Calculated properties

With PBEsol, we obtain for rhombohedral CGe3Si2Sn2 (R3m) (under an applied pressure of 2 GPa) a mean atomic volume of 21.2 Å^3/atom.
With PET-OMat-S (machine-learned potential), we obtain for tetragonal Co3Fe5Pd2 (P4/mmm) an E_form of -0.04 eV atom⁻¹.
Calculations on trigonal N6Nb3TaV2 (P3m1) (ε_biax = -0.75% in the (0001) plane) with MACE-MPA-0 (machine-learned potential) yield a mean atomic volume of 10.1 Å^3/atom.
With PBEsol, we obtain for GaVS4 (Cmmm) (at 5 GPa) a computed bandgap of 0.00 eV.
Calculations on orthorhombic ClCsI2Pb (Pmmm) with revTPSS yield a computed bandgap of 2.52 eV.
With PBE+D3(BJ), we obtain for trigonal Se8Ta3V (P3m1) a magnetic moment per atom of 0.09 μB/atom.
With MACE-MPA-0 (machine-learned potential), we obtain for monoclinic Mg5Se6Zn (C2/m) a compression modulus of 63 GPa.
With LDA (VWN), we obtain for AsCNb2 MAX phase (ε_biax = +1.5% in the (0001) plane) a computed bandgap of 0.00 eV. When unstrained AsCNb2 (MAX phase, P63/mmc) is measured, the band gap is 0 eV (a metal, no gap).
Calculations on orthorhombic ordered InTe0.5S0.5 (Ima2) (+2% [100] uniaxial strain, lateral dimensions fixed) with LDA (remark: doubtful: the gap is so narrow that the bands may be crossed or inverted) yield a computed direct band gap of 0.018 eV.
With PBEsol, we obtain for InAlAsSb (R3m) a mean atomic volume of 28.5 Å^3/atom.
With LDA+U, we obtain for tetragonal ClCsCuI (P4/mmm) an electron effective mass of 0.29 m0.
Calculations on HgCrO3 (P4/mbm) with PBE+U yield a length of lattice vector a of 5.556 Å and a c of 3.753 Å.
With PBE, we obtain for orthorhombic CoMnNiPt (Pmmm) (ε_biax = +4.5% in the (001) plane) a mean atomic volume of 13.2 Å^3/atom.
Calculations on trigonal HfSSe3Sn (P3m1) (+2% biaxial strain in (0001), no Poisson relaxation) with LDA yield a computed bandgap of 0.35 eV.
With r²SCAN+SOC, we obtain for orthorhombic CGe7 (Amm2) (remark: doubtful: it includes the strain energy of another functional's geometry) an E_form of 0.33 eV atom⁻¹.
Calculations on tetragonal CrMnS2 (P4/mmm) with PBE yield a mass per unit volume of 4.353 g/cm^3, an average distance from each atom to its closest neighbor of 2.531 Å, a length of lattice vector a of 3.580 Å, a c of 5.092 Å and an average of the 6 shortest interatomic distances from the S site of 2.536 Å.
With PBE, we obtain for HfZr3Si4 (Pm) an average of the 7 shortest interatomic distances from the Zr site of 2.785 Å.
With HSE06@PBE, we obtain for Li2CdZnP2 (R3m) (-3% uniaxial strain along [1-100]) a computed direct band gap of 1.567 eV.
Calculations on beta-Ga2O3 (ε_[010] = +2%, uniaxial) with PBE yield a length of lattice vector a of 12.33 Å, a cell parameter along the b axis of 3.149 Å, a c of 5.889 Å, a mass per unit volume of 5.607 g/cm^3, an average distance from each atom to its closest neighbor of 1.890 Å and a shortest Ga–neighbor distance in the first coordination shell of 1.860 Å. In experiments on Ga2O3 (C2/m), a = 4.982, c = 13.433 Å (298 K, on the paper's own axes). In experiments on unstrained Ga2O3 (beta, C2/m), the density is 5.88 g/cm³.
Calculations on rhombohedral InN5Sc2Y2 (R3m) (-2.25% [0001] uniaxial strain, lateral dimensions fixed) with RPBE yield an electron effective mass of 0.34 m0.
Calculations on a two-dimensional (2D) nanosheet of OSn (uniaxial ΔL/L0 = +4% along the in-plane direction orthogonal to a shortest lattice vector) with LDA yield a computed direct band gap of 2.722 eV.
With GW (G₀W₀@PBE), we obtain for cubic AlLaO3 (Pm-3m) (ε_biax = -0.75% in the (001) plane) a computed direct band gap of 4.720 eV. As measured, unstrained AlLaO3 (perovskite, R-3c) has a band gap of 5.6 eV.
Calculations on hexagonal CaPt5 (P6/mmm) with LAK yield an average DOS within approximately ±0.2 eV of the Fermi level of 0.560 states/eV per atom.
With LDA, we obtain for a two-dimensional (2D) nanosheet of ordered GeSe0.5S0.5 an E_vac − E_VBM of 4.50 eV.